First-principles data

| Formula | Case | Method | Remark | Initial-state In 1s binding-energy shift (relative to its element's mean in the defect-free film) [eV] | Initial-state In 1s binding-energy shift (relative to the same atom without the defect) [eV] |
|---|---|---|---|---|---|
| low-density a-InGaZnO4 model with ρ = 4.75 g·cm⁻³ | In atom (bonded to 5 O; 3.69 Å from the defect) at interstitial H (charge +1; as a hydroxyl; nearest metals Ga at 2.4 Å, Ga at 2.6 Å, Zn at 2.7 Å, Zn at 2.9 Å and In at 3.2 Å) | DFT-r2SCAN | not checked against measurements; a learned potential made the glass; without the cell's charged background, about 0.2 eV higher per unit of positive charge; with the core hole its sign may differ | 0.25 | 0.14 |